We ran r²SCAN+rVV10//rev-vdW-DF2 on the reaction Rh(EtCp)(cod)* → Rh(EtCp)* + cod* on Rh(111) precovered with 10.2 H per nm² (1.57 nm² cell, cod: 1,5-cyclooctadiene) (remark: the same calculation in rev-vdW-DF2 missed its lab check on clean surfaces' barriers; DFT didn't follow the whole path; the slab's lower magnetic state isn't used) and found that its forward barrier Ea,fwd, referenced to the adsorbed reactant is 1.53 eV. We ran RPBE//rev-vdW-DF2 on the reaction Ni(CH2CHCH2)(Cp)* → Ni(Cp)* + CH2CHCH2* on Si-terminated NiSi2(111) precovered with 5.2 CH3 per nm² (1.15 nm² cell) (remark: DFT didn't follow the whole path) and found that its Ea,app (from the gas-phase reactant) is 1.71 eV and its ΔΔE_TS (covered − clean, each vs. gas phase) is 1.89 eV. We ran r²SCAN+rVV10//rev-vdW-DF2 on the reaction C2* → 2 C* on Ru/Si-terminated CsCl-type RuSi(110) precovered with 12.3 Si per nm² (A = 0.97 nm²) (remark: not checked against measurements; the surface itself rearranges) and found that its ΔEr (each adsorbed species calculated separately) is -0.05 eV. We ran r²SCAN on B at an interstitial site (B_{i}) in alpha-quartz SiO2 (M_tot = 1 μ_B at q = +2, M_tot = 0 μ_B at q = +1, metastable state at q = +2) (remark: one charge is never the lowest (negative U); such barriers missed their lab check, and real ones can be far lower) and found that its classical barrier to electron trapping by the defect in charge state +2, from configuration-coordinate curves is 2.25 eV and its classical barrier for hole capture at charge state +1 (configuration-coordinate diagram) is 0.28 eV. We ran HSE06 on r²SCAN geometries on an O atom (bonded to 2 In and 2 Zn at 1.99 to 2.19 Å) in amorphous In-Zn oxide (In:Zn = 1:2) (defect-free, quenched sample 3) (remark: such values missed their lab check; a learned potential made the glass) and found that its ¹⁷O quadrupole coupling C_Q (eQV_zz/h) is -2.95 MHz. When Hf0.25Zr0.75O2:Mg (6.25 cat%) in the monoclinic P21/c phase with compensating V_O on 3.12% of sites (stress-free, Zr23Hf7Mg2O62 SQS supercell, one configuration) is calculated with r²SCAN+rVV10, the CN_eff(Mg) is 5.7, the average bond length lav of Mg is 2.110 Å, the CN_eff(Zr) is 6.5, the average bond length lav of Zr is 2.134 Å, the CN_eff(Hf) is 6.6 and the average bond length lav of Hf is 2.122 Å. We ran PBEsol on Re on W's site next to interstitial H in 2H-WSe2 (P63/mmc) (2H polytype, at the measured lattice, charge 0, C2v symmetry) and found that its mean H–W distance (defect H to 2 W neighbours) is 1.834 Å. We ran ωB97M-V/SMD//B3LYP-D4 with no outer waters on the aqueous conversion of [Ga(C8H4O4)(H2O)4]⁺ (octahedral, singlet, ligand bound by 2 carboxyl O) to [Ga(C8H5O4)(OH)(H2O)4]⁺ (octahedral, singlet, ligand bound by 1 carboxyl O, protonated at carboxyl O) (balanced by liquid water; ligand, in any protonation state: phthalate) (remark: not checked against measurements) and found that its ΔG° at 25 °C is 6.4 kJ mol⁻¹. When a surface Ir atom (bonded to 9 Ir, and to O of the adsorbate; level with the adsorbate-free surface's top heavy atom; one of 2 alike) beside the adsorbed product of the step Cu(acac)2 → Cu(acac)* + acac* on bare Ir(111) (coverage 0.98 per nm²) is calculated with r²SCAN ΔSCF on r²SCAN+rVV10 geometries (remark: its lab check passed, but had no case like this; the product may have lower forms), the EB(Ir 4f7/2) (EF = 0, calibrated to one experimental line) is 60.65 eV, the Ir 4f7/2 binding energy shift relative to the substrate peak is -0.15 eV, the Ir 4f7/2 XPS shift due to initial-state effects, measured from the substrate's own peak is -0.18 eV and the final-state contribution to the Ir 4f7/2 core-level shift relative to the substrate peak is 0.03 eV. We ran RPBE//r²SCAN+rVV10 on the etch step (*N)2(*NH)SiBr + HF(g) → (*N)2SiBrF···*NH2 (HF adding across the Si-N back bond (to *NH)) on (0001) surface of β-Si3N4 terminated by NH2 (6.0 nm⁻²) and NH (6.0 nm⁻²) (in-plane cell area of 1.50 nm²) (remark: not checked against measurements) and found that its adsorption energy ΔE_ads of the unreacted species (more negative = more strongly bound) is -0.47 eV. We ran PBEsol ΔSCF on r²SCAN+rVV10 geometries on a Ga atom (in CH3Ga; bonded to C, and to 3 Pd of the surface) of reacted GaMe3 (split into CH3Ga (on Pd) and 2 × CH3 (on Pd)) on bare Pd(111) (coverage 0.95 per nm²) (remark: its lab check passed, but had no case like this; its calibration, in a metal, may not carry over; other products may be lower) and found that its EB(Ga 2p3/2) (EF = 0, calibrated to one experimental line) is 1116.19 eV. When a single Mo adatom on monolayer h-BN under 1.5% of biaxial tension is calculated with r²SCAN+rVV10, the nearest N neighbor distance at the minimum-energy binding site is 3.01 Å, the vertical adatom height in the most favourable adsorption site, referenced to the clean surface's outermost atom is 2.98 Å, the Bader charge at the preferred adsorption site is 0.07 e and the magnitude of the adatom's Hirshfeld magnetic moment (spin only) at the lowest-energy site is 5.69 μ_B. When one Si atom replacing C in the vicinity of the SiO2/4H-SiC(11-20) interface (0.5 Å past interface 1 into 4H-SiC, position bonded to 4 silicon atoms) is calculated with HISS (remark: one site in one model; the same calculation in HSE06 missed its lab check), the position of the +2/0 charge transition level relative to the valence-band maximum of 4H-SiC is 1.07 eV. We ran HISS on Fe on the La site (FeLa) in A-type La2O3 (total magnetic moment 4 μB for q = -1 and 3 μB for q = -2) (remark: it has rearranged away from the named sites; a lower electronic state was found; one vibration describes it poorly; such values missed their lab check) and found that its Huang–Rhys factor for lattice relaxation after the charge-state change -2 → -1, evaluated in charge state -1 is 44, its effective vibrational energy ħΩ of the charge -1 state along the -1/-2 configuration coordinate is 38 meV, its Huang–Rhys factor for lattice relaxation after the charge-state change -1 → -2, evaluated in charge state -2 is 66 and its effective vibrational energy ħΩ of the charge -2 state along the -1/-2 configuration coordinate is 19 meV. We ran r²SCAN on SiC (F-43m) (in shear on (110) along [1-10], other stresses relaxed) and found that its Cauchy shear stress at 42% shear strain is 42.5 GPa, its Cauchy shear stress at 45.5% shear strain is 44.0 GPa, its Cauchy shear stress at 49% shear strain is 45.2 GPa, its Cauchy shear stress at 52.5% shear strain is 44.4 GPa and its Cauchy shear stress at 56% shear strain is 39.6 GPa. When an added helium atom in amorphous TaN (in one cell, at the most stable site, with nearby atoms N 2.36, N 2.40, N 2.48, N 2.53, N 2.57, N 2.63, Ta 2.81, Ta 2.81, Ta 2.89, Ta 3.00, Ta 3.08, Ta 3.13, Ta 3.22, Ta 3.36, Ta 3.36, Ta 3.37 Å away) is calculated with r²SCAN (remark: a learned potential made the glass), the He vibrational frequency (frozen host, lowest of three modes) is 249 cm^-1, the partial-Hessian vibrational frequency (only the He atom displaced, middle of three modes) is 404 cm^-1 and the He vib. freq. (highest of 3, fixed host) is 502 cm^-1. When the gas-phase protolysis SiI3OCH3 + HI → SiI4 + CH3OH is calculated with CCSD(T)//ωB97X-D3(BJ) (remark: the same calculation in ωB97M-V missed its lab check on activation energies; its basis overbinds saddles with such heavy atoms, so the barrier is probably too low), the 298 K activation enthalpy for the singlet channel measured from the separated-reactant asymptote is 100.3 kJ mol⁻¹. We ran ωB97X-D3(BJ) on the transition state of the gas-phase protolysis Rh(EtCp)(CO)2 + CH3OH → Rh(CH3O)(CO)2 + EtCpH (singlet path; EtCpH: 1-ethylcyclopentadiene) and found that its magnitude of the imaginary wavenumber is 845 cm^-1 and its net charge of the first reactant fragment from Hirshfeld population analysis is 0.12 e. When Pd at an interstitial site (Pd_{i}) in ordered inverse spinel Zn2SnO4 (P4122) is calculated with r²SCAN with HSE06 band edges (remark: a lower state may be missing; an unsure finite-size correction), the ZPL (e⁻ capture at q = +3) is 1.89 eV, the E_rel (e⁻ capture at q = +3) is 1.10 eV and the classical CC-diagram barrier to nonradiative electron trapping by a defect of charge +3 is 0.14 eV. When La on Au's site at the intrinsic stacking fault on (111) in Au (Fm-3m) (relative to its site in the bulk) is calculated with RPBE on rescaled r²SCAN geometries (VASP) (remark: not checked against measurements), the relative energy of the site with local hexagonal stacking at a distance of 1.2 Å from the middle of the fault is -0.105 eV and the site energy ΔE in a cubic (ABC) stacking environment, 3.6 Å from the central plane of the planar defect is -0.047 eV. We ran LC-ωPBE-D3(BJ)/SMD//B3LYP-D4 on the aqueous GeH2(SiH3)-OH + HF reaction (Ge–O cleavage, SiGe cluster model) (with 3 extra explicit water molecules and 1 M etchant, via an associative route) (remark: this method missed its lab check) and found that its common logarithm of the transition-state theory (TST) rate per bond per second in 1 molar etchant at 25 °C is 2.3. We ran r²SCAN on HSE06 geometries on Zr on Hf's site in HfO2 (Pca21) (charge -1, spin 1/2, about C1 symmetry, nucleus: Hf with 7 O at 2.07 to 2.34 Å, 3.27 Å from the atom with the most spin) (remark: the electron may be partly the host's own) and found that its net unpaired spin inside the atomic Voronoi polyhedron is 0.104 electrons. When defective BaZrO3 in the perovskite structure with 1 O vacancy and 1 Zr-site Ba per 8 f.u. (minimum-energy configuration among those sampled, fully optimized, P1 symmetry, a ≤ b ≤ c in pseudocubic notation) is calculated with r²SCAN+rVV10 (remark: not checked against measurements), the unit cell parameter a is 4.194 Å, the b is 4.238 Å, the length of lattice vector c is 4.240 Å, the formula-unit volume is 75.38 Å^3, the mean octahedron–anion–octahedron bond angle is 167.7 ° and the largest departure of a unit-cell angle from 90° is 0.2 °. We ran RPBE//r²SCAN+rVV10 on the reaction GeH3SiH3(g) + H* → GeH3* + SiH4(g) (exchange with a surface group; the molecule's Ge atom gives one of its own H atoms to the leaving group, and takes the surface's) at a surface Si atom on H-terminated Si(111) (simulation cell of area 1.15 nm²) (remark: not checked against measurements) and found that its reaction barrier with respect to the adsorbed initial state is 1.52 eV, its TS energy relative to isolated reactants is 1.65 eV, its reverse energy barrier from the product state before desorption is 1.61 eV and its overall activation energy (maximum energy increase from any state to any later state, including desorption) is 1.65 eV. We ran RPBE//rev-vdW-DF2 on the reaction O2* → 2 O* on Si-terminated ZrSi2(021) (axes c < a < b) (remark: not checked against measurements) and found that its ΔEr (each adsorbed species calculated separately) is -4.64 eV. When a T-phase (P4mm) PbTiO3 (001) layer between two grounded Ag (001) contacts (monodomain ferroelectric of 16 cation planes, TiO2 facing the bottom electrode and PbO the top, fcc Ag epitaxially strained to it, atomically sharp interfaces, up-polarized after the down state reversed spontaneously) is calculated with PBEsol on r²SCAN+rVV10 geometries (remark: not checked against measurements; the electrode is strained by up to 5.0%; sensitive to the k-mesh; a band edge is near the Fermi level in r2SCAN+rVV10, so carriers may spill into the film), the out-of-plane electric field in the film (negative when opposite to the polarization) is -2.6 MV/cm. When a Zn–N defect pair (ZnAl–NO) in alpha-Al2O3 (charge -1, spin 1/2, about C1 symmetry, nucleus: Zn with 5 O at 1.94 to 2.19 Å and 1 N at 2.20 Å, part of the defect, 2.2 Å from the atom with the most spin) is calculated with r²SCAN on HSE06 geometries (remark: the isotropic part lacks core polarization), the ⁶⁷Zn isotropic hyperfine interaction A_iso is -1.27 MHz and the axial hyperfine parameter b(⁶⁷Zn) (where A∥ = a + 2b) is 6.60 MHz. When the gas-phase protolysis Hf(CH3O)4 + N2H4 → Hf(NH2NH)(CH3O)3 + CH3OH is calculated with CCSD(T)//ωB97X-D3(BJ) (remark: the same calculation in ωB97M-V missed its lab check on transition metals' reaction enthalpies), the ΔHr(T = 298 K) is 39.9 kJ mol⁻¹. When Bi migration by the vacancy mechanism in WSi2 (I4/mmm) (on Si's site, paired with a vacancy of Si, rich limits set by the pure elements or spontaneous vacancies, ignoring other compounds) is calculated with optB86b-vdW on r²SCAN geometries (remark: the same calculation in r2SCAN missed its lab check; may not be converged with the cell's size; diffusion in real samples may be far faster), the activation energy for diffusion including vacancy formation in the tungsten-rich limit is 1.33 eV and the activation energy for diffusion including vacancy formation in the silicon-rich limit is 1.79 eV. When a Ti–La defect pair (TiZr–LaZr) in monoclinic ZrO2 (P21/c) (charge -2, spin 1/2, about C1 symmetry, nucleus: La with 7 O at 2.27 to 2.48 Å, part of the defect, 3.8 Å from the atom with the most spin) is calculated with HSE06 (remark: hardly checked against measurements for such a metal; the isotropic part lacks core polarization), the principal ¹³⁹La hyperfine coupling of smallest magnitude is 4.96 MHz, the intermediate-magnitude principal value of the ¹³⁹La hyperfine tensor is 5.30 MHz and the eigenvalue of the ¹³⁹La hyperfine interaction tensor with the largest absolute value is 6.72 MHz. When a Ga atom (bonded to 4 O; to 5 O without the defect; 2.57 Å from the defect) at interstitial H (charge +1; as a hydroxyl; nearest metals Ga at 2.6 Å, Zn at 2.6 Å, In at 2.7 Å, In at 2.7 Å and In at 2.7 Å) in a-InGaZnO (In:Ga:Zn = 2:3:1) is calculated with LAK on r²SCAN geometries (remark: such values missed their lab check; a learned potential made the glass; the structure isn't a minimum in HSE06; includes a lasting rearrangement of the glass), the C_Q (e²qQ/h) of ⁷¹Ga is 32.1 MHz. We ran DD-PBE0 on HSE06 geometries on a Mg–C defect pair (MgGa–CO) in beta-Ga2O3 (C2/m) (charge +2, spin 1/2, on the O site with 3 Ga at a mean 1.91 Å and the Ga site with 6 O at a mean 2.00 Å, about C1 symmetry, nucleus: Mg with 5 O at 1.95 to 2.11 Å, part of the defect, 3.64 Å from the atom with the most spin) and found that its ²⁵Mg nuclear quadrupole coupling constant is 13.2 MHz and its net unpaired spin inside the atomic Voronoi polyhedron is 0.007 electrons.